Simulation summary

Formula	Symmetry	System	Functional	Remark	Result
SiF3I* → SiF3* + I* on the Si-terminated C54-TiSi2(111) surface	-	-	r2SCAN+rVV10//rev-vdW-DF2	not checked against measurements	reaction energy relative to isolated adsorbed species, without coadsorbate interactions -0.89 eV
bare silicon (001) surface with a 2×1 reconstruction	-	band of the antisymmetric Si-Cl stretch of Cl bonded to Si (one mode per cell) at the reacting site after the step SiH2Cl2(g) → SiHCl2* + H* (at the two atoms of one dimer (bare Si and bare Si)), 2.4 nm² cell	rev-vdW-DF2	the product may have lower forms	mean length of the bonds involved in the stretch 2.071 Å
Ge–O bond cleavage in Ge(OH)3-OGe(OH)3 (a cluster model of GeO2) by H2SO4 in aqueous solution	-	3 further explicit waters, etchant at 1 mol/L, its parts already together, an alternative to the lowest path found, associative path	ωB97M-V/SMD//B3LYP-D4	this method missed its lab check	Gibbs free energy barrier at 25 °C (largest rise from the reactants or any preceding minimum) 37.9 kJ/mol
amorphous InGaZnO4 with 12.0 HBr nm⁻² adsorbed on the clean surface	-	1.16 nm² cell	r2SCAN+rVV10	a rebuilt layer, which a real surface needn't reach; one patch of a glass that a learned potential made	surface-modification-induced change in vacuum level relative to the electrostatic potential at the slab center 1.27 eV
β-gallia	C2/m	Al–O complex (Al(Ga)–O(i)), charge +1, spin 1/2, on the Ga site with 6 O at a mean 2.00 Å, about C1 symmetry, nucleus: O with 3 Ga at 1.79 to 1.92 Å, 3.55 Å from the atom with the most spin	DD-PBE0 on HSE06 geometries	-	a_iso(¹⁷O) -2.45 MHz; ¹⁷O anisotropic HFCC A_aniso (A∥ = A_iso + 2A_aniso) -2.50 MHz; e²qQ/h for ¹⁷O 6.78 MHz; ∫(ρ↑ − ρ↓) dV over the atom's Voronoi cell 0.012 electrons
the gas-phase dissociation SiEtF → SiEt + F	-	-	PBE0-D3(BJ)//ωB97X-D3(BJ)	not checked against measurements	bond cleavage energy at 0 K 6.09 eV
Fd-3m Ge_(1−x)Sn_x with x = 0.781% (3.4×10²⁰ substitutional Sn atoms per cm³)	-	periodic array of neutral dopants, at the undoped r2SCAN lattice, no spin-orbit coupling, conduction band edge taken at L	HSE06 on r2SCAN geometries	not checked against measurements	electron–dopant scattering potential (rms matrix element × cell volume) for states 0.96 Å⁻¹ apart and 0.02 eV from the band edge 54 eV Å³
isolated Cu atom dissolved in low-density a-SiO2	-	charge +1, mean over cells' lowest sites	r²SCAN	this method missed its lab check; the glass is a bond-switching model	nearest-neighbour distance from Cu 1.93 Å
FeH(CO)3⁻ + CO channel of dissociative attachment to FeH(CO)4 in the gas phase	-	-	ωB97M-V//ωB97X-D3(BJ)	not checked against measurements; the double hybrid and the other functionals disagree; a ground state's spin is unsure	reaction threshold energy from thermochemistry at 0 K -0.35 eV
F⁻ coordination to aqueous [VO(H2O)5]²⁺ forming [VOF(H2O)4]⁺ and releasing H2O	-	-	ωB97M-V/C-PCM//B3LYP-D4 with no outer waters	the same calculation in ωB97M-V/SMD missed its lab check	log10 K_assoc at T = 25 °C 26.1
gas-phase reaction GaF3(SMe2) → GaF3 + Me2S	-	-	a collision-limit estimate on PBE0-D3(BJ)	not checked against measurements	log10 of the upper-bound first-order rate constant (s⁻¹) in the high-pressure limit at 200 °C 3.3; log10 of the upper-bound first-order rate constant (s⁻¹) in the high-pressure limit at 300 °C 5.8; log10 of the upper-bound first-order rate constant (s⁻¹) in the high-pressure limit at 400 °C 7.5
oxygen vacancy with 2 incorporated chlorine atoms near the interface of amorphous Al2O3 on amorphous InGaZnO4	-	0.2 Å into the amorphous InGaZnO4 from interface 1	TASK	one site in one model; shallow levels aren't counted	lowest-formation-energy charge state with the Fermi level at the valence band edge of amorphous InGaZnO4 2 e; stable charge state at the CBM of amorphous InGaZnO4 0.00 e
SiH3-covered Mo(111)	-	1.2 nm² cell	RPBE//rev-vdW-DF2	lies above a mixture of thinner and denser layers in rev-vdW-DF2	average formation energy per adsorbate with respect to SiH4 and H2 gases, 1.7 adsorbates/nm² -2.14 eV; average formation energy per adsorbate with respect to SiH4 and H2 gases, 2.5 adsorbates/nm² -2.22 eV; average formation energy per adsorbate with respect to SiH4 and H2 gases, 3.3 adsorbates/nm² -2.29 eV; average formation energy per adsorbate with respect to SiH4 and H2 gases, 4.2 adsorbates/nm² -2.30 eV
amorphous In-Zn oxide (In:Zn = 5:1)	-	O atom (bonded to 3 In and 1 Zn; 3.59 Å from the defect) at interstitial H (charge +1; as a hydroxyl; nearest metals In at 2.4 Å, In at 2.5 Å, In at 2.6 Å, In at 2.8 Å and In at 3.3 Å)	r²SCAN	not checked against measurements; a learned potential made the glass; without the cell's charged background, about 0.2 eV higher per unit of positive charge; with the core hole its sign may differ	initial-state O 1s core-level binding energy shift relative to the O average in the defect-free film 0.13 eV; ΔEB(O 1s, initial state) with respect to the same site in the defect-free cell 0.09 eV
reaction Ni(Cp)* → Ni* + (Cp)* on Al/Ni-terminated NiAl(110) precovered with 2.4 Ni(Cp) per nm²	-	1.64 nm² cell	harmonic transition-state theory on RPBE//rev-vdW-DF2	the barrier may be too high, as the path starts above the reactants' lowest state; the saddle has no imaginary mode on a rigid slab; a lower path may have been missed; DFT didn't follow the whole path	decadic logarithm of the forward rate coefficient in s⁻¹ at 200 °C -0.4; decadic logarithm of the forward rate coefficient in s⁻¹ at 300 °C 1.9; decadic logarithm of the forward rate coefficient in s⁻¹ at 400 °C 3.6; base-10 logarithm of the per-site reverse rate constant in s⁻¹ at 300 °C and unit coverages 11.0
wurtzite gallium(III) nitride	-	Sn–vacancy complex (SnGa–VGa), charge -1, spin 1/2, about C1 symmetry, nucleus: N with 4 Ga at 1.94 to 1.96 Å, 2.97 Å from the atom with the most spin, the lower in isotropic coupling's size of 2 such	PBEsol on HSE06 geometries	-	a_iso(¹⁴N) 3.88 MHz; ¹⁴N dipolar HFCC A_dip (A∥ = A_iso + 2A_dip) 1.98 MHz; ¹⁴N quadrupole coupling constant e²qQ/h 0.08 MHz; ∫(ρ↑ − ρ↓) dV over the atom's Voronoi cell 0.037 electrons